First-principles data

According to r2SCAN, a PdCu4Zn5(110) slab [P4/mmm, tetragonal] (6.3 Å film) has a density of states within about 0.2 eV of the Fermi level of 0.312 states/eV per atom. According to r2SCAN+rVV10, the (11-20) surface of Cr2RhN [R3m] (5.4 Å film) (remark: doubtful) has a density of states within about 0.2 eV of the Fermi level of 0.821 states/eV per atom. According to mBEEF, the (001) surface of ScMnGe [I4/mmm] (13.4 Å film) has a density of states within about 0.2 eV of the Fermi level of 0.741 states/eV per atom, a spin polarisation near the Fermi level of -52.71 % and a largest spin moment on one atom of 2.263 μB. At the r2SCAN level, a Ca2Mg3Ag(10-10) slab [P63/mmc, hexagonal] (10.5 Å film) shows a density of states within about 0.2 eV of the Fermi level of 0.705 states/eV per atom. According to PBEsol, a CaRuGa2(100) slab [Pnma, orthorhombic] (7.3 Å film) has a density of states within about 0.2 eV of the Fermi level of 0.515 states/eV per atom. According to HSE06, the (110) surface of Zr2MoAu [P4/mmm] (7.2 Å film) has a density of states within about 0.2 eV of the Fermi level of 0.670 states/eV per atom. At the BEEF-vdW level, CaCo2Sn2 [I4/mmm, tetragonal] shows a density of states within about 0.2 eV of the Fermi level of 0.616 states/eV per atom. According to HSE06, Ni6Zn2Ge [P-62m, hexagonal] has a density of states within about 0.2 eV of the Fermi level of 0.456 states/eV per atom.